DFT results

We ran r2SCAN+rVV10 on W/2H-WSe$_2$ (adatom on a free-standing monolayer, ε$_{xx}$ = ε$_{yy}$ = +4%) (remark: the adatom has sunk in, nearly as a split interstitial; the same atoms are lower as another defect; not checked against measurements) and found that its binding energy of the free neutral atom to the sheet (positive if bound) is 2.96 eV. We ran HSE06 on interstitial B inside the layer of free-standing monolayer InSe (remark: the same atoms are lower as another defect; not checked against measurements) and found that its binding energy of the free neutral atom to the sheet (positive if bound) is 2.35 eV.